C10H10CdCl2N2S2 [Fdd2, No. 43]
functional: r²SCAN+rVV10
principal component of the electric field gradient at the sulfur site: 19.7 ×10²¹ V/m²
ηQ(S): 0.53
S quadrupolar coupling constant CQ (absolute value): 33.0 MHz
maximum sulfur nuclear quadrupole resonance (NQR) frequency: 17.3 MHz
principal component of the electric field gradient at the chlorine site: 9.34 ×10²¹ V/m²
ηQ(Cl): 0.38

AgCeO12P4 [P21/c, No. 14]
functional: r²SCAN+U
single-crystal elastic constant C11: 115 GPa
single-crystal elastic constant C12: 31.8 GPa
single-crystal elastic constant C13: 37.0 GPa
single-crystal elastic constant C22: 91.6 GPa
single-crystal elastic constant C23: 16.7 GPa
single-crystal elastic constant C33: 88.5 GPa

Nb3CSb [Cmcm], 121Sb Mössbauer spectrum
functional: r²SCAN
Sb IS vs. InSb: 2.13 mm/s
Sb quadrupole interaction eQV_zz: 2.26 mm/s
principal component of the electric field gradient at the antimony site: -5.17 ×10²¹ V/m²
ηQ(Sb): 0.16

BaInSn [P63/mmc, No. 194]
functional: r²SCAN
real part of the dielectric constant at a wavelength of 633 nm: 6.2
ε2 at 633 nm: 25

FeCoSi [P-62m]
functional: r²SCAN
magnetic moment: 1.03 μB per atom

Cl8CuHg2K [P-1, No. 2]
functional: r²SCAN+rVV10
Cl 3p orbital occupancy per atom: 5.5
occupied Cl 3p band center relative to the valence band maximum: -1.68 eV

CaPd(PO4)2 [P-3]
functional: r²SCAN
me*: 11.00 m_0

Mn9TiO20 [C2/m]
functional: r²SCAN+U
energy above the convex hull: 88 meV atom⁻¹
volumetric mass density: 4.31 g/cm^3

Co4FeMn3 [P4/mmm, No. 123]
functional: r²SCAN
imaginary part of the interband dielectric function at 0.5 eV: 76
imaginary part of the interband dielectric function at 0.75 eV: 36
imaginary part of the interband dielectric function at 1 eV: 22
imaginary part of the interband dielectric function at 1.25 eV: 20
imaginary part of the interband dielectric function at 1.5 eV: 20
imaginary part of the interband dielectric function at 2 eV: 22

BaPd3Sn2 [P6mm]
functional: r²SCAN
ħω_p: 3.76 eV
rms Fermi velocity ⟨v_F²⟩^(1/2): 5.62 ×10⁵ m/s
product of resistivity and mean free path: 22.8 ×10⁻¹⁶ Ω m²
lowest free-carrier plasma energy: 3.03 eV
largest principal plasma frequency: 4.91 eV
figure of merit ρλ along the optimal transport axis: 15.9 ×10⁻¹⁶ Ω m²

F8Rb2Ti [C2/m, No. 12]
functional: r²SCAN
atomic volume: 17.9 Å³/atom

Rb3Se2TaTe2 [Fmm2, No. 42]
functional: r²SCAN+rVV10
me*[010]: 0.64 m_0
effective electron mass in the a direction: 1.3 m_0
conduction-band effective mass along c: 1.8 m_0